Formula, Symmetry, System, Theory, Remark, net μ_spin per cell [μB], max. atomic spin moment m_s [μB]
Zn3SSe2, P63mc, "I substituting for Se (site 1 of 2), 25% I", r2SCAN meta-GGA, "doubtful: the moment doesn't fit the electron count, so bands are partly filled on this k-mesh", 0.755, 0.226
GeYSbTe4, -, "neutral Sb vacancy in a sheet, 28-atom cell", rVV10, "doubtful: the moment doesn't fit the electron count, so bands are partly filled on this k-mesh", 1.157, 0.154
ordered InGa0.5Al0.5O3, No. 187, "v_In^× defect, 30-atom cell", PBE+D3(BJ), -, 3, 0.361
CrSi2, No. 181, "P_Si defect, 1 in 18", r2SCAN meta-GGA, -, 1.001, 0.640